DFT results

BN (F-43m), Cu on B's site, charge -2 by PBEsol (remark: from a small supercell, whose images affect the defect strongly) -> Cu–N interatomic distance (4 closest N neighbours) 1.82 Å, force constant k of the Cu–N stretch (4 nearest N atoms) 16.9 eV/Å²